Calculated properties

crystal  space group  system  method  cell volume per atom [Å³ per atom]
TaPd7  #139  +1.5% biaxial strain in the (110) plane  SevenNet-0 (machine-learned potential)  15.8
Sr2WTiO6  C2/m  -2.4% uniaxial strain along [100]  DFT-PBEsol  12.0
Pd3WSSe4  P3m1  -  r²SCAN+rVV10  20.1
RbCuWO4  #82  -3% biaxial strain in the (001) plane  DFT-r2SCAN  18.1